Simulation summary

Q: What does HSE06 give for Ba(Y) in beta-Y2Si2O7 (C2/m, no. 12) (1 out of 6) (remark: doubtful: it includes the strain energy of another functional's geometry)?
A: The substitution energy E_sub is 5.54 eV.

Q: What does r²SCAN+rVV10 give for P(N) (site 4 of 5) in Hf8CN5 (P1, no. 1) (1 out of 10)?
A: The substitution energy E_sub is 2.86 eV.

Task: estimate the HSE06 result for Zn substituting for Co in ZrTaCoSi2 (I-4m2) (1 in 5) (remark: doubtful: it includes the strain energy of another functional's geometry).
Answer: substitution energy E_sub 0.79 eV

Q: What does optB88-vdW give for Pb(Na) in Ta2NaKO6 (Fm-3m, no. 225) (1 out of 4) (remark: doubtful: it includes the strain energy of another functional's geometry)?
A: The substitution energy E_sub is 2.08 eV.

Task: estimate the r²SCAN+SOC result for Au substituting for Mg in MgLaCuZn (F-43m) (1 in 8).
Answer: substitution energy E_sub -0.19 eV

Task: estimate the HSE06 result for W(Ti) (12-fold site) in Ga2Ti6C (P4/mmm, no. 123) (1 out of 24) (remark: doubtful: it includes the strain energy of another functional's geometry).
Answer: substitution energy E_sub 0.44 eV

Task: estimate the r²SCAN+D4 result for Si(Sb) (site 4 of 4) in ordered In0.75Al0.25Sb (R3m, no. 160) (1 out of 16).
Answer: substitution energy E_sub 1.18 eV

Q: What does MS-B86bl give for Ge(Si) (6-fold site) in Au6BaSi8 (R-3, no. 148) (1 out of 16) (remark: doubtful: it includes the strain energy of another functional's geometry)?
A: The substitution energy E_sub is 0.13 eV.

Q: What does r²SCAN+rVV10 give for Ge(Al) (site 2 of 2) in Al2ScB3N6 (Cm, no. 8) (1 out of 6)?
A: The substitution energy E_sub is 4.38 eV.

Task: estimate the r²SCAN result for Br(Zn) (site 1 of 2) in beta-ZnP2 (P21/c, no. 14) (1 out of 16).
Answer: substitution energy E_sub 3.42 eV

Q: What does mBEEF give for Cd(Ga) in GaAgSe2 (P-4m2, no. 115) (1 out of 8) (remark: doubtful: it includes the strain energy of another functional's geometry)?
A: The substitution energy E_sub is 0.49 eV.

Task: estimate the PET-OMat-S (machine-learned potential) result for Au(Pt) in Pt2IrTi (P4/mmm, no. 123) (1 out of 16).
Answer: substitution energy E_sub 1.05 eV

Q: What does MACE-MPA-0 (machine-learned potential) give for Zn(Ge) in phenacite-type Ge3N4 (1 out of 18)?
A: The substitution energy E_sub is 2.10 eV.

Task: estimate the r²SCAN result for Ti substituting for Hf (site 1 of 2) in Hf2TaNb3N6 (P3m1) (1 in 8) (remark: doubtful).
Answer: substitution energy E_sub -0.19 eV

Task: estimate the HSE06 result for Sc(Nb) in Nb2SrBa3O9 (P-3m1, no. 164) (1 out of 4).
Answer: substitution energy E_sub 3.80 eV

Task: estimate the HSE06 result for Ga(Al) in Sn2Al3CoSc3 (P31m, no. 157) (1 out of 9).
Answer: substitution energy E_sub 0.11 eV

Q: What does optB88-vdW give for O substituting for C (next to 6 Zr) in Hf3Zr3C2N4 (P3m1) (1 in 6) (remark: doubtful: it includes the strain energy of another functional's geometry)?
A: The substitution energy E_sub is -3.85 eV.

Task: estimate the PET-MAD-S 1.6 (machine-learned potential) result for As(Si) (site 3 of 3) in Pt3CoSc2Si4 (P-4m2, no. 115) (1 out of 16).
Answer: substitution energy E_sub 0.52 eV

Q: What does LDA give for C substituting for N (site 1 of 2) in Al4N3P (Cmc21) (1 in 18) (remark: doubtful: it includes the strain energy of another functional's geometry)?
A: The substitution energy E_sub is 4.59 eV.

Q: What does PET-OMat-S (machine-learned potential) give for Co(Ir) in NiIr2La2 (C2/m, no. 12) (1 out of 12)?
A: The substitution energy E_sub is 1.20 eV.

Task: estimate the r²SCAN+rVV10 result for Be substituting for Mg in Mg3N2 (Ia-3) (1 in 24).
Answer: substitution energy E_sub 0.60 eV

Q: What does HSE06 give for Zn(Au) in GaAuLa6 (C2/m, no. 12) (1 out of 4)?
A: The substitution energy E_sub is 0.80 eV.

Task: estimate the MACE-MPA-0 (machine-learned potential) result for Ag(Pd) (13-fold site) in BiPd2 (P-62m, no. 189) (1 out of 18).
Answer: substitution energy E_sub 0.46 eV

Task: estimate the PBEsol result for Br(S) (site 2 of 2) in Zn3S2Se (P-4m2, no. 115) (1 out of 16).
Answer: substitution energy E_sub 1.87 eV

Task: estimate the PBEsol+D3 result for Bi substituting for Te (next to 1 Au and 2 Sb) in BaAuSbTe3 (P21/m) (1 in 12) (remark: doubtful: it includes the strain energy of another functional's geometry).
Answer: substitution energy E_sub 1.32 eV

Q: What does PET-MAD-S 1.6 (machine-learned potential) give for In(Ge) in stannite ZnCu2GeTe4 (1 out of 4)?
A: The substitution energy E_sub is -0.92 eV.

Q: What does HSE06 give for Au(K) in LaKO2 (P63/mmc, no. 194) (1 out of 8) (remark: doubtful: it includes the strain energy of another functional's geometry)?
A: The substitution energy E_sub is 2.62 eV.

Task: estimate the r²SCAN result for Br(S) (site 5 of 8) in WNb2TaS8 (R3m, no. 160) (1 out of 24) (remark: doubtful: it includes the strain energy of another functional's geometry).
Answer: substitution energy E_sub -0.09 eV

Q: What does vdW-DF-cx give for In(Ti) in hexagonal TiB2 (1 out of 8) (remark: doubtful: it includes the strain energy of another functional's geometry)?
A: The substitution energy E_sub is 6.79 eV.

Task: estimate the vdW-DF2 result for Fe(Zn) in rocksalt ZnO (Fm-3m, no. 225) (1 out of 16) (remark: doubtful: it includes the strain energy of another functional's geometry).
Answer: substitution energy E_sub 0.93 eV

Q: What does r²SCAN give for In(Rh) in RhSr2BaO5 (Immm, no. 71) (1 out of 4) (remark: doubtful)?
A: The substitution energy E_sub is -1.05 eV.

Q: What does r²SCAN+rVV10 give for Sr(Ba) in La2BaO4 (Fd-3m, no. 227) (1 out of 4)?
A: The substitution energy E_sub is 0.02 eV.